First-principles data

As measured, GeP (C2/m) has a formation enthalpy of -21 kJ/mol (298.15 K). At the DFT-PBEsol level, cubic GeP in Fm-3m shows a formation energy of 0.02 eV per atom.

According to DFT-r2SCAN, orthorhombic SrHgSiS4 in Ama2 has a formation energy of -1.16 eV per atom.